Compound & Space group & Functional & Result \\
\hline
triclinic C$_{22}$H$_{16}$CuN$_{10}$O$_6$ & P$\bar{1}$ & r2SCAN+rVV10 & magnetic moment 0.02 μB per atom \\
tetragonal Ir$_3$Rh & I4/mmm & r²SCAN & Rh-site V$_{zz}$ -0.14 ×10²¹ V/m²; Rh quadrupolar asymmetry parameter η$_Q$ 0.00 \\
Na2BiInCl6 & R3 & r2SCAN shifted to the HSE06 gap + SOC & ordinary refractive index at 589 nm 2.10; c-axis refractive index at 589 nm 2.11 \\
monoclinic C$_{14}$H$_{18}$Cl$_3$NO$_2$S & P2$_1$ & r2SCAN+rVV10 & ⟨q$_{Bader}$⟩(C) 0.17 e; ⟨q$_{Bader}$⟩(H) 0.05 e; ⟨q$_{Bader}$⟩(O) -1.20 e; ⟨q$_{Bader}$⟩(N) -1.37 e; ⟨q$_{Bader}$⟩(S) 0.92 e; ⟨q$_{Bader}$⟩(Cl) -0.19 e \\
SrHgO2 & R-3m & HSE & calculated direct gap E$_g$^dir 4.23 eV; calculated E$_g$ (with SOC) 3.96 eV; calculated smallest direct gap including spin–orbit coupling (SOC) 4.17 eV \\
orthorhombic Ba$_3$Pd$_4$Si$_4$ & Immm & r²SCAN & G 28.0 GPa; tensile modulus 74.6 GPa; Poisson ratio (ν) 0.33; crystallographic density D$_x$ 6.28 g/cm^3; bulk modulus B 74.4 GPa; universal anisotropy index A^U 0.02 \\
monoclinic Cl$_3$H$_9$N$_3$Rh & P2$_1$/m & r2SCAN+rVV10 & energy above the hull (EAH) 0.0 meV atom⁻¹; cohesive energy 3.49 eV per atom; crystallographic density D$_x$ 2.54 g/cm^3 \\
Zr2IrSi2 & Immm & r²SCAN & optical dielectric constant (real part, 633 nm) 2.5; ε″(633 nm) 18 \\
tetragonal FSe$_2$SnSr & P4/nmm & r²SCAN & DOS at the Fermi level (SOC included) 0.14 per eV per atom \\
tetragonal Mn$_3$Rh$_4$Ta & P4/mmm & r²SCAN & shortest Mn–Rh bond length 2.66 angstrom; shortest Ta–Rh bond length 2.66 angstrom \\
2H-AgInO$_2$ & - & r²SCAN & density of states effective mass for electrons 0.32 m0; electron effective density of states (Nc) at 300 K 4.6e+18 cm⁻³; energy separation to the next conduction band 1.36 eV; hole effective mass m$_h$* 2.0 m0; valence-band density-of-states effective mass 13 m0; effective density of states for holes at T = 300 K 1.2e+21 cm⁻³ \\
ThMn2Ge2 & I4/mmm & r²SCAN & Mn quadrupolar coupling magnitude 9.52 MHz; highest nuclear quadrupole resonance frequency of manganese 2.86 MHz; Ge-site V$_{zz}$ 10.4 ×10²¹ V/m²; Ge quadrupolar asymmetry parameter η$_Q$ 0.00; Ge quadrupolar coupling magnitude 49.2 MHz; highest nuclear quadrupole resonance frequency of germanium 8.21 MHz \\